Calculations on Pb5 Se4 Te4 Zn3 (Cm) with HSE12 yield a computed smallest direct gap of 1.771 eV and a median energy of the optical transitions of 4.212 eV. Calculations on hexagonal GaTe (P63/mmc) (at p = 4 GPa) with r²SCAN+D3(BJ) yield a change in volume of -10.42 %. Calculations on RuAl2 (I4/mmm) (-2% uniaxial strain along [110]) with WC yield a volume of 13.7 Å³/atom. Calculations on Pb2BiI (R-3m) with CAM-B3LYP (remark: doubtful: it relaxed to a cell whose proportions differ from the given one's by over 8%) yield a volume of 36.9 Å³/atom. With DFT (PBEsol), we obtain for Mg2 N4 Si1 Sn1 (I-42m) (at p = 3 GPa) a volume of 11.9 Å³/atom. With hybrid DFT (HSE06), we obtain for Y2S3 (yttrium sulfide) (Fddd) (biaxial ε∥ = +1%, (001) plane) a computed band gap of 2.76 eV. Measurements on unstrained Y2S3 (monoclinic, P21/m) find a band gap of 2.58 eV. With AM05, we obtain for Mg1 O7 S2 (P-1) a computed smallest direct gap of 5.834 eV. With PET-MAD-S 1.6 (machine-learned potential), we obtain for Na1 Po1 Rb1 (P4/nmm) (remark: without LO-TO splitting) a top optical phonon of 175 cm-1. Calculations on IrNi2Cu2 (Imm2) with MACE-MPA-0 (machine-learned potential) yield a bulk modulus of 182 GPa. With SCAN+rVV10, we obtain for pyrochlore-type In2Si2O7 (at p = 15 GPa) a computed band gap of 3.06 eV. Calculations on Mn3Fe2Co (Pm) with DFT (r2SCAN) yield a computed band gap of 0.00 eV. With DFT (r2SCAN), we obtain for CaLu2ZrO6 (R3) an energy of formation of -3.72 eV/atom. Calculations on Mg4RhPd2Ag (R-3m) (+3% biaxial strain in the (0001) plane, other dimensions held) with PET-OMat-S (machine-learned potential) yield an energy relative to the unstrained cell of 18.00 meV/atom and a mean in-plane stress, positive in tension of 5.441 GPa. Calculations on Mn3SnGe2 (manganese tin germanide) (P6/mmm) with DFT (r2SCAN) yield a density of states within about 0.2 eV of the Fermi level of 0.415 states/eV per atom, a spin polarisation near the Fermi level of -22.35 %, a largest spin moment on one atom of 2.527 μB and an orbital moment of the most magnetic element of 0.014 μB. With r²SCAN+D3(BJ), we obtain for C5H4N2O3S2 (P-1) an energy of formation of -0.45 eV/atom. With BLYP, we obtain for Mg4SSe2Te (Ama2) a mean electron mass of 0.22 m_e.